Task: estimate the r²SCAN+rVV10 result for PbCdS2 [R-3m].
Answer: total magnetic moment per atom 0.00 μ_B/atom

Task: estimate the r2SCAN meta-GGA result for BaSr(O2)2 [P-1, No. 2].
Answer: total magnetic moment per atom 0.00 μ_B/atom

Q: What does r²SCAN+rVV10 give for Ta12V4InSe7 [P4mm, No. 99]?
A: The total magnetic moment per atom is 0.00 μ_B/atom.

Task: estimate the r²SCAN+rVV10 result for InAlP2 [I-42d, No. 122].
Answer: total magnetic moment per atom 0.00 μ_B/atom

Task: estimate the HSE06 hybrid DFT result for GeS2 [I41/acd, No. 142].
Answer: total magnetic moment per atom 0.00 μ_B/atom

Q: What does r2SCAN meta-GGA give for AgAu6Sc7O14 [P63/m, No. 176]?
A: The total magnetic moment per atom is 0.00 μ_B/atom.

Task: estimate the DFT (PBEsol) result for BaGe2 [P4332, No. 212].
Answer: total magnetic moment per atom 0.00 μ_B/atom

Q: What does r2SCAN meta-GGA give for Ti6TaRu7 [R-3, No. 148]?
A: The total magnetic moment per atom is 0.00 μ_B/atom.

Task: estimate the r²SCAN+rVV10 result for NaHfTa4Bi [P4/nmm].
Answer: total magnetic moment per atom 0.00 μ_B/atom

Task: estimate the rev-vdW-DF2 result for Ga4O5F2 [C2/m, No. 12].
Answer: total magnetic moment per atom 0.00 μ_B/atom

Task: estimate the HSEsol result for Ca2Bi3SbO12 [P312, No. 149].
Answer: total magnetic moment per atom 0.00 μ_B/atom

Task: estimate the r2SCAN meta-GGA result for Y3Hf2N5 [R-3m, No. 166].
Answer: total magnetic moment per atom 0.00 μ_B/atom